{"formula": "HfO2:Nd (Pca2₁, 6.25% cation-site substitution, 1.56% of O sites vacant for charge balance)", "case": "(111) film, biaxial strain ε = +2%, one quasi-random cation arrangement in a Hf30Nd2O63 cell", "xc": "r²SCAN+rVV10", "CN_eff(Nd)": 6.5, "average bond length l_av of Nd [angstrom]": 2.362, "CN_eff(Hf)": 6.5, "average bond length l_av of Hf [angstrom]": 2.137, "CN_eff(O)": 3.3, "average bond length l_av of O [angstrom]": 2.144}
{"formula": "P42/nmc-phase HfO2 whose cation sites are 18.8% Nd and whose O sites are 4.69% vacant, the vacancies compensating the dopant", "case": "0 GPa, Hf26Nd6O61 quasirandom supercell, single configuration", "xc": "r²SCAN+rVV10", "remark": "the tetragonal cell is distorted, and is tetragonal only on average; nearer to cubic than to tetragonal", "CN_eff(Nd)": 7.4, "average bond length l_av of Nd [angstrom]": 2.405, "CN_eff(Hf)": 6.5, "average bond length l_av of Hf [angstrom]": 2.132, "CN_eff(O)": 3.3, "average bond length l_av of O [angstrom]": 2.159}
{"formula": "P42/nmc-phase ZrO2 whose cation sites are 6.25% Nd and whose O sites are 1.56% vacant, the vacancies compensating the dopant", "case": "Zr30Nd2O63 SQS supercell, one configuration, matched to the polar phase's (001) plane at +2% biaxial strain, own lowest-energy orientation", "xc": "r²SCAN+rVV10", "remark": "the tetragonal cell is distorted, and is tetragonal only on average", "CN_eff(Nd)": 7.5, "average bond length l_av of Nd [angstrom]": 2.403, "CN_eff(Zr)": 6.1, "average bond length l_av of Zr [angstrom]": 2.135, "CN_eff(O)": 3.1, "average bond length l_av of O [angstrom]": 2.146}
{"formula": "anatase TiO2 co-doped with 1 Nd and 1 Ta on Ti sites per 8 formula units", "case": "most stable configuration found, fully relaxed cell, P1 symmetry", "xc": "r²SCAN+rVV10", "remark": "not checked against measurements", "CN_eff(Nd)": 5.8, "maximum displacement of neodymium atoms from their ideal sites [angstrom]": 0.16, "mean distance between tantalum and its coordinating neighbours [angstrom]": 1.971, "shortest Ta bond length [angstrom]": 1.920, "CN_eff(Ta)": 5.9, "maximum displacement of tantalum atoms from their ideal sites [angstrom]": 0.15}